| formula | case | method | remark | lowest-energy charge state over the entire GaAs bandgap [e] |
|---|---|---|---|---|
| a Ga dangling bond (backed by two As and one O) with added SH near the interface of Al2O3 on Ga-terminated GaAs(001) | 0.7 Å into the GaAs from interface 1, the upper cation-terminated (001) face of GaAs against Al2O3 | r2SCAN meta-GGA | one site in one model; shallow levels aren't counted; a lower structure may be missing; the passivant also bonds to other atoms | 0.00 |